Simulation summary

crystal & symmetry & case & method & remark & result \\
\hline
trigonal tellurium & - & substitutional oxygen (OTe), in the growth that favours it most, with chemical potentials relative to the elements of -1.68 eV for O and 0 eV for Te & r2SCAN+rVV10 with HSE06 band edges & an unsure finite-size correction; not checked against measurements & formation energy E_f of the defect with charge 0 for a Fermi level at the top of the valence band 1.57 eV; formation energy E_f of the defect with charge -1 for a Fermi level at the top of the valence band 2.19 eV; formation energy E_f of the defect with charge -2 for a Fermi level at the top of the valence band 2.49 eV; E_form (EF at midgap) 1.57 eV \\
α-trisilicon tetranitride & - & lithium-for-silicon substitution (LiSi), on the 6c site with 4 N neighbours at a mean 1.74 Å, in the growth that favours it most, with chemical potentials relative to the elements of -1.62 eV for Li and -1.6 eV for Si & r2SCAN with HSE06 band edges & an unsure finite-size correction; not checked against measurements & formation energy E_f of the defect with charge -3 for a Fermi level at the top of the valence band 13.35 eV; E_form (EF at midgap) 4.15 eV \\
alpha-gallium sesquioxide & #167 & hydrogen-for-oxygen substitution (HO), in the growth that favours it most, with chemical potentials relative to the elements of -0.71 eV for H and -3.34 eV for O & r2SCAN with HSE06 band edges & not checked against measurements & formation energy E_f of the defect with charge +1 for a Fermi level at the top of the valence band -1.78 eV; E_form (EF at midgap) 0.54 eV \\
m-hafnium(IV) oxide & - & iridium-for-hafnium substitution (IrHf), with the pure elements as reservoirs & HSE06 & a hybrid suits this metal reservoir poorly; not checked against measurements & formation energy E_f of the defect with charge -1 for a Fermi level at the top of the valence band 12.78 eV; formation energy E_f of the defect with charge -3 for a Fermi level at the top of the valence band 21.67 eV \\
α-SnO & P4/nmm & interstitial Co, in the growth that favours it most, with chemical potentials relative to the elements of 0 eV for Co & r2SCAN+rVV10 with HSE06 band edges & an unsure finite-size correction; a lower state may be missing; the defect may not keep this charge in a larger cell; not checked against measurements & formation energy E_f of the defect with charge +2 for a Fermi level at the top of the valence band 2.37 eV \\
α-calcium difluoride & - & phosphorus-for-fluorine substitution (PF), with the pure elements as reservoirs & HSE06 & an unsure finite-size correction; not checked against measurements & formation energy E_f of the defect with charge +6 for a Fermi level at the top of the valence band -11.03 eV \\
CuAu-I AlAs2Ga & - & titanium-for-gallium substitution (TiGa), an ordered alloy, in the growth that favours it most, with chemical potentials relative to the elements of -1.32 eV for Ti and -0.09 eV for Ga & r2SCAN with HSE06 band edges & not checked against measurements & formation energy E_f of the defect with charge +1 for a Fermi level at the top of the valence band 0.91 eV; formation energy E_f of the defect with charge 0 for a Fermi level at the top of the valence band 1.66 eV; formation energy E_f of the defect with charge -1 for a Fermi level at the top of the valence band 3.15 eV; E_form (EF at midgap) 1.66 eV \\
HfZrO4 & P21 & Na on Zr's site, an ordered alloy, in the growth that favours it most, with chemical potentials relative to the elements of -2.29 eV for Na and -9.04 eV for Zr & r2SCAN with HSE06 band edges + a polaron self-interaction correction & not checked against measurements & formation energy E_f of the defect with charge -2 for a Fermi level at the top of the valence band 7.31 eV \\
anatase (titanium(IV) oxide) & - & arsenic-for-oxygen substitution (AsO), in the growth that favours it most, with chemical potentials relative to the elements of 0 eV for As and -3.94 eV for O & r2SCAN with HSE06 band edges & an unsure finite-size correction; not checked against measurements & formation energy E_f of the defect with charge +7 for a Fermi level at the top of the valence band -16.74 eV; E_form (EF at midgap) -4.03 eV \\
4H-carborundum & - & lead-for-carbon substitution (PbC), on the 2b site with 4 Si neighbours at a mean 1.88 Å, in the growth that favours it most, with chemical potentials relative to the elements of 0 eV for Pb and -0.59 eV for C & r2SCAN with HSE06 band edges & not converged with the cell's size; the defect may not keep this charge in a larger cell; not checked against measurements & formation energy E_f of the defect with charge -1 for a Fermi level at the top of the valence band 12.72 eV; formation energy E_f of the defect with charge -2 for a Fermi level at the top of the valence band 16.46 eV \\
wurtzite zinc monoxide & #186 & bismuth-for-zinc substitution (BiZn), in the growth that favours it most, with chemical potentials relative to the elements of 0 eV for Bi and -1.15 eV for Zn & r2SCAN with HSE06 band edges & not checked against measurements & formation energy E_f of the defect with charge +1 for a Fermi level at the top of the valence band -0.97 eV; E_form (EF at midgap) 0.31 eV \\
zincblende indium monoantimonide & #216 & tellurium-for-antimony substitution (TeSb), in the growth that favours it most, with chemical potentials relative to the elements of -0.88 eV for Te and -0.41 eV for Sb & r2SCAN+rVV10 with HSE06 band edges + a hydrogenic model with r2SCAN's band mass & an unsure finite-size correction; not checked against measurements & formation energy E_f of the defect with charge 0 for a Fermi level at the top of the valence band 0.11 eV \\